Crystal; Symmetry; Case; Method; Electron effective mass [m_e]
tetragonal HfZrO4; I-4m2, No. 119; (001) in-plane biaxial strain of -1.5%; optB88-vdW; 0.68